* GaAlSb2 in R3m, +1.2% isotropic strain within the (0001) plane: PET-MAD-S 1.6 (machine-learned potential) E_strained − E_unstrained 2.830 meV/atom, half-trace of the in-plane stress tensor (compression negative) 1.266 GPa
* SiGeO4 in P1, +0.5% isotropic strain within the (100) plane: PBEsol E_strained − E_unstrained 0.153 meV/atom, half-trace of the in-plane stress tensor (compression negative) 0.369 GPa